Simulation summary

When the reaction MoOF4 → MoF4* + O* at a full inhibitor layer of butanethiol (bound by BuSH → C4H9* + S* + ½ H2; 2.7 per nm²), less one molecule per cell, on bare W(110) (1.48 nm² cell) is calculated with r²SCAN+rVV10, the Bader charge of the reacting W atom at the transition state is 0.50 e, the Bader charge of the reacting Mo atom at the transition state is 1.62 e and the Bader charge of the reacting O atom at the transition state is -1.16 e.